| crystal | case | functional | remark | result |
|---|---|---|---|---|
| TiN(100) (clean surface) | reaction Mo(CO)6 → Mo(CO)5* + CO* at a full inhibitor layer of aniline (bound by aniline → C6H6N* + ½ H2; 4.5 per nm²), 1.78 nm² cell, gas at 10 Pa | transition-state theory on rev-vdW-DF2//r²SCAN+rVV10 | not checked against measurements; from a constrained structure, not a true saddle; the inhibitors move aside, over an unknown barrier; with estimated vibrations | Arrhenius E<sub>a</sub> of the reaction from the adsorbed state at 250 °C 4.44 eV; log10 of the first-order rate constant for reaction of the adsorbed species, in s⁻¹, at 250 °C -32.1; log10 of the fraction of impinging molecules that react at 250 °C -47.3 |
| amorphous HfO<sub>2</sub> with 6.7 OH/nm² | reaction acetone → C3H5O* + H* (as an enolate), 1.19 nm² cell, gas at 10 Pa | transition-state theory on r²SCAN+rVV10 | this method missed its lab check on sticking probabilities; a by-product's leaving isn't counted; one patch of a glass that a learned potential made; the product can fall back, so it assumes a further step that takes 1 s; with estimated vibrations | common logarithm of the net per-site reaction rate in s⁻¹ at 150 °C, competition from other reactions ignored -8.4; common logarithm of the net per-site reaction rate in s⁻¹ at 250 °C, competition from other reactions ignored -9.7; common logarithm of the net per-site reaction rate in s⁻¹ at 350 °C, competition from other reactions ignored -10.6; common logarithm of the net per-site reaction rate in s⁻¹ at 450 °C, competition from other reactions ignored -11.3 |
| amorphous SiO<sub>2</sub> with 4.1 OH/nm² | reaction O-H* + HfCl4 → O-HfCl3* + HCl at a full inhibitor layer of phenol (bound by phenol + OH* → C6H5O* + H2O; 4.1 per nm²), less one molecule per cell,, 1.45 nm² cell | r²SCAN+rVV10 | one patch of a glass that a learned potential made; the slab has a lower form | H–Cl distance of the forming or breaking bond in the activated complex 1.45 angstrom; Hf–O distance of the forming or breaking bond in the activated complex 2.09 angstrom; O–H distance of the forming or breaking bond in the activated complex 1.45 angstrom; Hf–Cl distance of the forming or breaking bond in the activated complex 2.59 angstrom |
| bare W(110) | reaction Ru(acac)3 → C15H20O6Ru* + H* (by C-H scission; Ru(acac)3 = tris(acetylacetonato)ruthenium), 1.48 nm² cell, gas at 10 Pa | transition-state theory on r²SCAN+rVV10 | this method missed its lab check on sticking probabilities; a lower path may exist; crowded by its periodic images; the adsorbed molecule has a nearly broken bond | Arrhenius E<sub>a</sub> of the reaction from the adsorbed state at 250 °C 2.11 eV; log10(A / s⁻¹) for the reaction from the adsorbed state at 250 °C 14.6; log10 of the first-order rate constant for reaction of the adsorbed species, in s⁻¹, at 250 °C -5.8 |
| clean Ru(0001) surface | reaction Ru(EtCp)2 → C14H17Ru* + H* (by C-H scission; Ru(EtCp)2 = bis(ethylcyclopentadienyl)ruthenium) at a full inhibitor layer of butyl(dimethylamino)dimethylsilane (bound by SiMe2(nBu)(NMe2) → SiC8H20N* + ½ H2; 1.9 per nm²), less one molecule per cell,, 1.57 nm² cell, gas at 10 Pa | transition-state theory on r²SCAN+rVV10 | not checked against measurements; an unconfirmed saddle; the inhibitors move aside, over an unknown barrier; with estimated vibrations | Arrhenius E<sub>a</sub> of the reaction from the adsorbed state at 250 °C 0.77 eV; log10(A / s⁻¹) for the reaction from the adsorbed state at 250 °C 13.1; log10 of the first-order rate constant for reaction of the adsorbed species, in s⁻¹, at 250 °C 5.7; log10 of the backward rate constant (s⁻¹) at 250 °C -12.4; log10 of the fraction of impinging molecules that react at 250 °C -1.3 |
| clean Cu(111) surface | HfCl4 adsorbed on a full inhibitor layer of thiophene (bound by thiophene → C4H3S* + ½ H2; 4.7 per nm²), less one molecule per cell,, 1.48 nm² cell, gas at 10 Pa | transition-state theory on rev-vdW-DF2//r²SCAN+rVV10 | not checked against measurements; the inhibitors move aside, over an unknown barrier; with estimated vibrations | log10 of the equilibrium fractional coverage by the intact molecule at 250 °C, ignoring reactions -10.4 |